compound  symmetry  case  theory  result
Au1 Cu1 Te1  #63  (010) face, film 4.4 angstroms in thickness  DFT (PBEsol)  work function Φ 4.0 eV
Al2 Co1 Mn1  #123  (110) face, film 5.9 angstroms in thickness  r2SCAN meta-GGA  density of states within about 0.2 eV of the Fermi energy 0.537 states/eV per atom; spin polarisation near the Fermi level -25.19 %; largest atomic spin magnetic moment 3.481 μ_B